First-principles data

[GW (G0W0@r2SCAN)] Ca2Al2O5 [Fmmm]: theoretical minimum direct band gap = 6.29 eV, quasiparticle residue at the top of the valence band = 0.80, QP renormalization factor Z_CBM = 0.86
[HSE] CsKTe [P4/nmm]: theoretical minimum direct band gap = 2.85 eV, theoretical fundamental gap including spin–orbit effects = 2.60 eV, theoretical lowest direct energy gap with spin–orbit effects = 2.60 eV
[HSE] CaThV2O8 [I-4m2]: theoretical minimum direct band gap = 4.56 eV, theoretical fundamental gap including spin–orbit effects = 4.57 eV, theoretical lowest direct energy gap with spin–orbit effects = 4.57 eV
[HSE] RbReO3S [P21/c]: theoretical minimum direct band gap = 3.87 eV, theoretical fundamental gap including spin–orbit effects = 3.83 eV, theoretical lowest direct energy gap with spin–orbit effects = 3.83 eV